DFT results

crystal, symmetry, method, result
Mo4Rh3Ir2, C2/m, r2SCAN, Mo 4d projected DOS at the Fermi level (states/eV per Mo atom) 0.76; Rh 4d projected DOS at the Fermi level (states/eV per Rh atom) 0.50; Ir 5d projected DOS at the Fermi level (states/eV per Ir atom) 0.47
epsilon-diiron nitride, -, r2SCAN, Fe 3d projected DOS at the Fermi level (states/eV per Fe atom) 0.61; N 2p projected DOS at the Fermi level (states/eV per N atom) 0.092
BaGe6, Cmcm, r2SCAN, Ba 5d projected DOS at the Fermi level (states/eV per Ba atom) 0.29; Ge 4s projected DOS at the Fermi level (states/eV per Ge atom) 0.077; Ge 4p projected DOS at the Fermi level (states/eV per Ge atom) 0.23
tetragonal tin monophosphide, -, r2SCAN, Sn 5s projected DOS at the Fermi level (states/eV per Sn atom) 0.11; Sn 5p projected DOS at the Fermi level (states/eV per Sn atom) 0.16; P 3p projected DOS at the Fermi level (states/eV per P atom) 0.16
Ba6S5F, C2/m, r2SCAN+rVV10, Ba 5d projected DOS at the Fermi level (states/eV per Ba atom) 0.42; S 3p projected DOS at the Fermi level (states/eV per S atom) 0.019; F 2p projected DOS at the Fermi level (states/eV per F atom) 0.009
LaY2Mg3Ir2Pt, Amm2, r2SCAN, La 5d projected DOS at the Fermi level (states/eV per La atom) 0.74; La 4f projected DOS at the Fermi level (states/eV per La atom) 0.090; Y 4d projected DOS at the Fermi level (states/eV per Y atom) 0.72; Ir 5d projected DOS at the Fermi level (states/eV per Ir atom) 0.28; Pt 5d projected DOS at the Fermi level (states/eV per Pt atom) 0.11
TiMo2Cr, F-43m, r2SCAN, Ti 3d projected DOS at the Fermi level (states/eV per Ti atom) 0.78; Mo 4d projected DOS at the Fermi level (states/eV per Mo atom) 0.47; Cr 3d projected DOS at the Fermi level (states/eV per Cr atom) 0.97
Nb2Ge, I4/mmm, r2SCAN, Nb 4d projected DOS at the Fermi level (states/eV per Nb atom) 0.63; Ge 4s projected DOS at the Fermi level (states/eV per Ge atom) 0.011; Ge 4p projected DOS at the Fermi level (states/eV per Ge atom) 0.14
SrCo2AsN, Cmcm, r2SCAN, Sr 4d projected DOS at the Fermi level (states/eV per Sr atom) 0.17; Co 3d projected DOS at the Fermi level (states/eV per Co atom) 0.83; As 4s projected DOS at the Fermi level (states/eV per As atom) 0.020; As 4p projected DOS at the Fermi level (states/eV per As atom) 0.20; N 2p projected DOS at the Fermi level (states/eV per N atom) 0.33
CaCu2Si, P6_3/mmc, r2SCAN, Ca 3d projected DOS at the Fermi level (states/eV per Ca atom) 0.36; Cu 3d projected DOS at the Fermi level (states/eV per Cu atom) 0.081; Si 3p projected DOS at the Fermi level (states/eV per Si atom) 0.32
GeAsTe3, P21/m, r2SCAN+rVV10, Ge 4s projected DOS at the Fermi level (states/eV per Ge atom) 0.23; Ge 4p projected DOS at the Fermi level (states/eV per Ge atom) 0.072; As 4s projected DOS at the Fermi level (states/eV per As atom) 0.069; As 4p projected DOS at the Fermi level (states/eV per As atom) 0.10; Te 5s projected DOS at the Fermi level (states/eV per Te atom) 0.007; Te 5p projected DOS at the Fermi level (states/eV per Te atom) 0.40
KCoOsP2, I-4m2, r2SCAN, Co 3d projected DOS at the Fermi level (states/eV per Co atom) 0.68; Os 5d projected DOS at the Fermi level (states/eV per Os atom) 0.39; P 3p projected DOS at the Fermi level (states/eV per P atom) 0.21
Ti10Ge7, P-31m, r2SCAN, Ti 3d projected DOS at the Fermi level (states/eV per Ti atom) 0.79; Ge 4s projected DOS at the Fermi level (states/eV per Ge atom) 0.003; Ge 4p projected DOS at the Fermi level (states/eV per Ge atom) 0.068
Ni5Ga2Te4, P-3m1, r2SCAN+rVV10, Ni 3d projected DOS at the Fermi level (states/eV per Ni atom) 0.55; Ga 4s projected DOS at the Fermi level (states/eV per Ga atom) 0.054; Ga 4p projected DOS at the Fermi level (states/eV per Ga atom) 0.19; Te 5s projected DOS at the Fermi level (states/eV per Te atom) 0.027; Te 5p projected DOS at the Fermi level (states/eV per Te atom) 0.48
MoFe, R-3m, r2SCAN, Mo 4d projected DOS at the Fermi level (states/eV per Mo atom) 0.91; Fe 3d projected DOS at the Fermi level (states/eV per Fe atom) 0.82
Sr3Ag2Al9, Immm, r2SCAN, Sr 4d projected DOS at the Fermi level (states/eV per Sr atom) 0.28; Ag 4d projected DOS at the Fermi level (states/eV per Ag atom) 0.038; Al 3p projected DOS at the Fermi level (states/eV per Al atom) 0.19